DFT results

In2AsSb in P1
functional: MACE-MPA-0 (machine-learned potential)
energy relative to the Pmc21 order: 8.657 meV/atom